Simulation summary

| Formula | Case | Theory | Remark | Result |
|---|---|---|---|---|
| hydroxylated α-cristobalite SiO₂(101) (single silanols, 4.9 OH/nm²) | reaction Ge-O-H* + SiCl4 → Ge-O-SiCl3* + HCl (next cycle's ligand exchange; following O-H* + GeCl4 → O-GeCl3* + HCl and then O-GeCl3* + H2O → O-GeCl2(OH)* + HCl and then O-GeCl2(OH)* + H2O → O-GeCl(OH)2* + HCl and then O-GeCl(OH)2* + H2O → O-Ge(OH)3* + HCl; the grafted Ge is bonded to one O of the surface), 1.63 nm² surface cell | transition-state theory on HSE06-D3(BJ)//r2SCAN+rVV10 with a ωB97M-V cluster correction | r2SCAN+rVV10 missed its lab check on barriers; a lower path may exist | log10 of the first-order rate constant in s⁻¹ for barrier crossing from the adsorbed state at 300 °C 5.1; log10 of the first-order rate constant in s⁻¹ for barrier crossing from the adsorbed state at 400 °C 6.1 |
| otherwise Cl-covered Si(001)-2×1 | reaction Si3H8(g) → Si3H7* + H* (dissociative adsorption) at the two atoms of one dimer (bare Si and bare Si), 2.36 nm² cell | transition-state theory on r2SCAN+rVV10 | this method missed its lab check on barriers | log10 of the first-order rate constant in s⁻¹ for barrier crossing from the adsorbed state at 800 °C 11.1; log10 of the first-order rate constant in s⁻¹ for barrier crossing from the adsorbed state at 1000 °C 11.3 |